Simulation summary

Task: estimate the GGA-PBE result for PbCdK2PSb [Pc, no. 7] (periodic 2/2 multilayer).
Answer: mean nearest-neighbour (NN) distance of lead for a coordination number of 3 2.922 angstrom and mean nearest-neighbour (NN) distance of cadmium for a coordination number of 3 2.720 angstrom